First-principles data

crystal & case & method & remark & 0 K thermochemical threshold energy [eV] \\
\hline
gas-phase dissociative electron attachment e⁻ + Ag(dmae) → Ag⁻ + dmae & dmae: 2-dimethylaminoethoxo & r2SCAN-D4//ωB97X-D3(BJ) & not checked against measurements & 0.68 \\
the gas-phase dissociative ionization e⁻ + BMe2(OEt) → BMe2 + OEt⁺ (rearranged) + 2 e⁻ & - & B2GP-PLYP-D3(BJ)//ωB97X-D3(BJ) & not checked against measurements & 12.08 \\
gas-phase dissociative electron attachment e⁻ + SnMe(NMe2) → Sn(NMe2) + CH3⁻ & - & ωB97M-V//ωB97X-D3(BJ) & not checked against measurements & 2.41 \\
dissociative ionization of gaseous HOCO to CO⁺ + OH + 2e⁻ by electron impact & parent molecule: hydroxyformyl radical & ωB97M-V//ωB97X-D3(BJ) & not checked against measurements & 15.23 \\